Simulation summary

We ran DFT (r2SCAN) on the undissociated screw dislocation in cubic silicon (Si) (space group Fd-3m, no. 227) (Burgers vector 1/2⟨110⟩, line along ⟨110⟩, core structure: glide set, reconstructed with a double period, dipole array with cores 19 Å apart) (remark: not checked against measurements) and found that its minimum Si-Si bond length in the core is 2.29 Å and its longest Si–Si bond length in the core is 2.52 Å.